amorphous indium gallium zinc oxide with an atomic ratio of In:Ga:Zn = 2:1:1, Ga atom (bonded to 4 O; 2.83 Å from the defect) at interstitial H (charge -1; as H on metal; nearest metals Ga at 1.7 Å, Ga at 1.7 Å, Ga at 2.8 Å, Ga at 3.1 Å and Zn at 3.3 Å) / HSE06 on r²SCAN geometries (remark: such values missed their lab check; a learned potential made the glass; usually not the lowest form at this charge) / quadrupole coupling C_Q of ⁷¹Ga 17.8 MHz
hydrogen abstraction from CH3OH* by iPr-amd* yielding CH3O* and HiPr-amd* on the (0001) surface of cobalt, HiPr-amd: N,N'-diisopropylacetamidine, iPr-amd: N,N'-diisopropylacetamidinate / optB88-vdW//rev-vdW-DF2 (remark: not checked against measurements) / reaction energy (each species adsorbed separately) -0.40 eV
a-Si3N4 with an areal density of 4.3 per nm² for NH2 and 4.3 per nm² for NH, reaction N-H* + Ru(EtCp)2 → N-Ru(EtCp)* + EtCpH (Ru(EtCp)2 = bis(ethylcyclopentadienyl)ruthenium) at a full inhibitor layer of acetic acid (bound by AcOH + NH2* → C2H3O2* + NH3; 4.3 per nm²), 1.16 nm² cell / HSE06-D3(BJ)//r²SCAN+rVV10 (remark: not checked against measurements; its edge-sharing tetrahedra may be unusually reactive; one patch of a glass that a learned potential made; the slab has a lower form) / reaction energy (from the separated reactants to the adsorbed products) 1.67 eV / reaction energy (from the separated reactants to the separated products) 2.25 eV
gas-phase reaction NbH(OEt)4 → Nb(OEt)3 + EtOH / transition-state theory on PBE0-D3(BJ) (remark: not checked against measurements; the saddle lies below the separated products) / log10 of the high-pressure rate constant in s⁻¹ (200 °C) -8.4 / log10 of the high-pressure rate constant in s⁻¹ (300 °C) -4.5 / log10 of the high-pressure rate constant in s⁻¹ (400 °C) -1.8
m-HfO2, As-on-O substitution, on the O site with 3 Hf neighbours at a mean 2.08 Å, net spin 0 μB at charge +7 and 1 μB at charge +6 / DD-r²SCAN (remark: it has rearranged away from the named sites; one charge is never the lowest (negative U); an unsure charge correction; the host also self-traps holes; such values missed their lab check) / vertical emission energy if radiative (hole capture at charge +6) 0.21 eV / vertical photoionization energy (hole release from charge +7) 5.01 eV
reaction Ru(EtCp)2* → Ru(cyclo[C(CH2CH3)CCHCHCH])(EtCp)* + H* on Ru(10-15) / optB88-vdW//rev-vdW-DF2 (remark: this method puts whole depositions too far uphill) / reaction energy (each species adsorbed separately) -2.32 eV
cyclo[CH2CH2CH2CH2CH](ads) on TiN(100), N/Ti-terminated / rev-vdW-DF2 / shortest bond from adsorbate C to surface Ti 2.22 Å / longest C-C bond length within the adsorbate 1.55 Å
the gas-phase reaction Hf(OEt)4 → Hf(OEt)3 + OEt / r²SCAN-D4//PBE0-D3(BJ) (remark: not checked against measurements) / bond dissociation enthalpy at 298 K 459.4 kJ/mol